DFT results

Q: What does HSE06 give for ordered In0.5Ga1.5NAs (P3m1)?
A: The lowest ω_opt(Γ) (< 0 if imaginary) is 35.09 cm-1.

Q: What does r2SCAN+D3(BJ) give for KBa2BiO5 (Immm) (-3% biaxial strain in the (010) plane, other dimensions held)?
A: The average high-frequency dielectric constant is 3.901 and the isotropically averaged refractive index n(λ → ∞) is 1.975.

Task: estimate the PBEsol result for HfPt5Al intermetallic (P4/mmm).
Answer: ΔH_f -0.95 eV atom⁻¹

Task: estimate the r2SCAN result for GaAl2B2P5 (Cm) (+3% uniaxial strain along [010]).
Answer: lowest ω_opt(Γ) (< 0 if imaginary) 112.5 cm-1

Q: What does HSE06 give for VRhSb (F-43m) (remark: doubtful: the cells may be in different spin or electronic states, so their differences needn't come from the stated change)?
A: The lowest ω_opt(Γ) (< 0 if imaginary) is 181.4 cm-1.

Q: What does AM05 give for MnCu2Al (Fm-3m) (on the lattice of MnNi2Al)?
A: The theoretical electronic band gap is 0.00 eV.
Measurements on unstrained MnCu2Al (Heusler, Fm-3m) find a band gap of 0 eV (metallic, no gap).

Task: estimate the PET-OMat-S (machine-learned potential) result for NiCo3 intermetallic (Pm-3m).
Answer: lowest ω_opt(Γ) (< 0 if imaginary) 175.3 cm-1

Task: estimate the r2SCAN+SOC result for W3S8O (Cmmm) (at 4 GPa).
Answer: D(E) averaged from about 0.4 eV below to about 0.4 eV above E_F 0.474 states/eV per atom